Calculated properties

| Formula | Symmetry | Case | Method | Remark | Result |
|---|---|---|---|---|---|
| Au₂SnSb₂ | R3̄m | +3% biaxial strain in (0001), no Poisson relaxation | DFT (r2SCAN) | - | avg. NN distance r_NN 2.910 Å; shortest Sb–neighbor distance in the first coordination shell 2.921 Å; largest Sb–ligand distance in the first coordination shell 3.110 Å |
| C₇H₁₃ClN₂O₅ | P2₁/c | under +1.2% shear between [001] and [010] | rVV10 | - | avg. NN distance r_NN 1.196 Å; shortest C–neighbor distance in the first coordination shell 1.090 Å |
| monoclinic NbTe2 | C2/m | -1.5% biaxial strain in the (100) plane, other dimensions held | DFT (r2SCAN) | - | avg. NN distance r_NN 2.742 Å; shortest Te–neighbor distance in the first coordination shell 2.670 Å; largest Te–ligand distance in the first coordination shell 2.913 Å |
| Pt₂Cu₄Al₉ | P3̄m1 | with the lattice vectors of Ni₂Cu₄Al₉ | DFT (r2SCAN) | - | avg. NN distance r_NN 2.409 Å; mean distance between the platinum site and the 11 closest atoms 2.591 Å |
| Ag3VF7 | Cm | on the lattice of Ag3MnF7 | DFT (PBEsol) | - | avg. NN distance r_NN 1.968 Å; mean distance between the vanadium site and the 6 closest atoms 1.849 Å |
| aluminum tetraoxycarbide | Cmc2₁ | +2% biaxial strain in (001), no Poisson relaxation | hybrid DFT (HSE06) | - | avg. NN distance r_NN 1.820 Å; shortest C–neighbor distance in the first coordination shell 1.927 Å; largest C–ligand distance in the first coordination shell 1.981 Å |
| argon | R3̄m | - | HSE06+D3 | doubtful: two programs disagree under rVV10 | avg. NN distance r_NN 3.909 Å; lattice parameter along the a axis 3.914 Å; cell parameter along the c axis 28.72 Å; min. NN distance for Ar 3.909 Å |
| InBN₂ | R3m | with the lattice vectors of GaBN₂ | DFT (PBEsol) | - | avg. NN distance r_NN 1.608 Å; mean distance between the indium site and the 4 closest atoms 1.953 Å |
| CsSrCO₃F | P6̄m2 | -3% biaxial strain in (112̄0), no Poisson relaxation | hybrid DFT (HSE06) | - | avg. NN distance r_NN 1.842 Å; shortest Sr–neighbor distance in the first coordination shell 2.403 Å; largest Sr–ligand distance in the first coordination shell 2.707 Å |
| V₂Sn | Cmcm | with the lattice vectors of V₂Al | DFT (r2SCAN) | - | avg. NN distance r_NN 2.524 Å; mean distance between the tin site and the 14 closest atoms 2.811 Å |
| PdFe | Pm3̄m | with the lattice vectors of CoFe | DFT (PBEsol) | - | avg. NN distance r_NN 2.433 Å; mean distance between the palladium site and the 8 closest atoms 2.433 Å |
| Ta8Hg | I4/mmm | on the lattice of Ta8Zn | DFT (r2SCAN) | - | avg. NN distance r_NN 2.819 Å; mean distance between the mercury site and the 14 closest atoms 3.056 Å |
| Ga₃NAs₂ | P3m1 | with the lattice vectors of Ga₃NP₂ | DFT (r2SCAN) | - | avg. NN distance r_NN 2.151 Å; mean distance between the arsenic site and the 4 closest atoms 2.319 Å |
| GeSnSTe | R3m | +3.6% shear strain between [11-20] and [0001] | hybrid DFT (HSE06) | - | avg. NN distance r_NN 2.761 Å; shortest S–neighbor distance in the first coordination shell 2.721 Å; largest S–ligand distance in the first coordination shell 3.337 Å |
| Lu₉Al₃O₂ | P3̄m1 | with the lattice vectors of Sc₉Al₃O₂ | DFT (PBEsol) | - | avg. NN distance r_NN 2.387 Å; average first-shell bond length around the Lu site 2.196 Å |
| In2AlP3 | C2/m | +2.25% biaxial strain in the (001) plane, other dimensions held | DFT (r2SCAN) | - | avg. NN distance r_NN 2.529 Å; shortest P–neighbor distance in the first coordination shell 2.272 Å; largest P–ligand distance in the first coordination shell 2.832 Å |
| Hf4ZrS10 | C2/m | +1.5% shear strain between [010] and [001] | r2SCAN+D3(BJ) | - | avg. NN distance r_NN 2.531 Å; shortest Zr–neighbor distance in the first coordination shell 2.550 Å; largest Zr–ligand distance in the first coordination shell 2.565 Å |
| Pt₅Cu | P6̄2m | under +5.4% shear between [0001] and [11̄00] | DFT (r2SCAN) | - | avg. NN distance r_NN 2.730 Å; shortest Pt–neighbor distance in the first coordination shell 2.728 Å; largest Pt–ligand distance in the first coordination shell 2.864 Å |
| Y₁₂AlSn₃ | P4/mmm | under +1.12% shear between [110] and [001] | DFT (r2SCAN) | - | avg. NN distance r_NN 3.387 Å; shortest Y–neighbor distance in the first coordination shell 3.360 Å; largest Y–ligand distance in the first coordination shell 3.445 Å |
| Bi₄SnSe₄ | C2/m | with the lattice vectors of Bi₄SnTe₄ | DFT (r2SCAN) | - | avg. NN distance r_NN 2.848 Å; average first-shell bond length around the Se site 3.109 Å |
| zinc telluride | P6₄22 | -3.6% biaxial strain in (112̄0), no Poisson relaxation | hybrid DFT (HSE06) | - | avg. NN distance r_NN 2.625 Å; shortest Te–neighbor distance in the first coordination shell 2.621 Å; largest Te–ligand distance in the first coordination shell 2.646 Å |
| PbSnCdSe3 | Imm2 | on the lattice of PbSnZnSe3 | DFT (r2SCAN) | - | avg. NN distance r_NN 2.841 Å; mean distance between the cadmium site and the 6 closest atoms 2.861 Å |
| IrCu₄Ag | P3m1 | [112̄0] axis strained by +3%, remaining dimensions unchanged | DFT (r2SCAN) | - | avg. NN distance r_NN 2.571 Å; shortest Ir–neighbor distance in the first coordination shell 2.635 Å; largest Ir–ligand distance in the first coordination shell 2.944 Å |
| TiPt₄Al₃ | P4/mmm | with the lattice vectors of TiRu₄Al₃ | DFT (r2SCAN) | - | avg. NN distance r_NN 2.588 Å; mean distance between the platinum site and the 8 closest atoms 2.603 Å |